Formula, System, Theory, Remark, Quadrupole coupling C_Q of ¹⁷O [MHz]
amorphous InGaZnO4 (cooled at 3 K/ps), "O atom (bonded to 1 In and 2 Ga; 3.27 Å from the defect) at an O vacancy (charge 0; the missing O was bonded to 1 In, 1 Ga and 2 Zn; nearest metals Zn at 1.7 Å, Ga at 1.8 Å, Zn at 2.3 Å, In at 2.4 Å and Zn at 2.9 Å)", HSE06 on r2SCAN geometries, such values missed their lab check; a learned potential made the glass, 4.36